DFT (PBEsol) gives Ti₃Nb₃Al₂C₄ (P3m1) ((0001) biaxial strain, ε = +1%) a DOS near EF (about ±0.4 eV) of 0.328 states/eV per atom, a strain energy Es of 2.780 meV atom⁻¹ and an average in-plane stress (σxx + σyy)/2 (tensile > 0) of 3.650 GPa.
DFT (r2SCAN) predicts that CoNi7Ge4Si4 (Pm) (+1% biaxial strain in the (010) plane) has a DOS near EF (about ±0.4 eV) of 0.289 states/eV per atom, a strain energy Es of 0.596 meV atom⁻¹ and an average in-plane stress (σxx + σyy)/2 (tensile > 0) of 0.780 GPa.
DFT (r2SCAN) predicts that ZrWSi₄ (P2) has a DOS near EF (about ±0.4 eV) of 0.251 states/eV per atom.
DFT-LDA predicts that Hf₂ZrNb₃N₆ (P3m1) has a DOS near EF (about ±0.4 eV) of 0.378 states/eV per atom.